Calculated properties

## Si self-diffusion along the Σ11 (113)[1-10] symmetric tilt grain boundary in diamond-cubic Si, defect charge state 0
r2SCAN meta-GGA results
remark: not checked against measurements
Si self-interstitial migration energy along [1-10]: 0.39 eV
Si self-interstitial migration energy along [33-2]: 0.45 eV